DFT results

formula	system	functional	remark	result
reaction Ir(Me-amd)* + O* → Ir(CH3NC(CH3)NCH2)* + OH* on Ir(111)	Me-amd: N,N'-dimethylacetamidinate	optB88-vdW//rev-vdW-DF2	this method puts whole depositions too far uphill	reaction energy (each species adsorbed separately) 0.12 eV
the aqueous cleavage of the Si-Si bond of SiH(SiH3)(OH)-SiH3 (a cluster model of silicon) by water (helped by H3PO4)	3 further explicit waters, etchant at 1 mol/L, an alternative to the lowest path found, direct path with no adduct	r2SCAN-D4/SMD//B3LYP-D4	this method missed its lab check	Gibbs energy barrier at 25 °C (largest rise from the reactants or any minimum reached first) 107.0 kJ/mol